First-principles data

[r2SCAN+D3(BJ)] SnZr3Se6Te2 (P1, No. 1), at a pressure of 2 GPa: calculated band gap = 0.00 eV
[MVS] Sn3MoS6Se2 (C2/m, No. 12), at a pressure of 3 GPa: calculated band gap = 0.00 eV
[rev-vdW-DF2] ordered WVS0.5Se3.5 (P3m1, No. 156): calculated band gap = 0.00 eV
[HSE06 hybrid DFT] ZnPb3Te4 (R-3m, No. 166), at the lattice parameters of Pb3CdTe4: calculated band gap = 0.42 eV
[HSE06 hybrid DFT] Ta3Sb4 (I4/mmm, No. 139): calculated band gap = 0.00 eV
[HSEsol] ordered NaBr0.5I0.5, two-dimensional crystal: calculated band gap = 5.12 eV
[HSE06 hybrid DFT] Mg6GeO8 (Fm-3m, No. 225), -1.6% biaxial strain parallel to (001): calculated band gap = 6.35 eV
[vdW-DF-cx] ordered Cu2CdGeSe0.5S0.5Te3 (Cm, No. 8): calculated band gap = 0.00 eV
[MS0] GaRhNbLi (F-43m, No. 216): calculated band gap = 0.65 eV
[DFT (PBEsol)] Zn6AuRuSr2 (C2/m, No. 12): calculated band gap = 0.00 eV
[DFT-LDA] Ag3Ti2 (I4/mmm, No. 139), at a pressure of 10 GPa: calculated band gap = 0.00 eV
[HSE03] MoW5Nb (Fmm2, No. 42), +1.5% biaxial strain parallel to (001): calculated band gap = 0.00 eV
[r2SCAN meta-GGA] D019 AlTi3: calculated band gap = 0.00 eV [lab value: band gap 0 eV (metallic, no gap)]
[HSE06 hybrid DFT] Zn4AuBa5 (P4/mmm, No. 123), under uniaxial strain of +1.5% in the [100] direction: calculated band gap = 0.00 eV
[OFR2] Pd5Pt2Fe2 (C2/m, No. 12), spin-unpolarized: calculated band gap = 0.00 eV
[HSE06 hybrid DFT] Ti10ON (P-1, No. 2), under uniaxial strain of +2% in the [001] direction: calculated band gap = 0.00 eV
[vdW-DF3-opt1] Sc3PdNi2 (P4/mmm): calculated band gap = 0.00 eV
[HSE06 hybrid DFT] Sc5Co4Sb (P4/mmm), spins ferromagnetic: calculated band gap = 0.00 eV
[PBE0-1/3] Ag5Te2Cl (C2/m, No. 12): calculated band gap = 3.34 eV
[DFT (PBEsol)] Ge2N2O (Cmc2_1, No. 36), +3.38% [100]/[010] shear strain: calculated band gap = 2.65 eV
[HSE06 hybrid DFT] ordered ZnSe0.5Te0.5 (R3m, No. 160): calculated band gap = 1.58 eV [lab value: ZnSe0.5Te0.5 (alloy, F-43m): band gap 2.12 eV]
[DD-r2SCANH] HgRbCsTe (F-43m, No. 216): calculated band gap = 2.98 eV
[RS-DDH] YLaO3 (P-6m2, No. 187), +1.6% biaxial strain parallel to (0001): calculated band gap = 4.11 eV
[vdW-DF2] Zn3Ir5 (Cmmm, No. 65): calculated band gap = 0.00 eV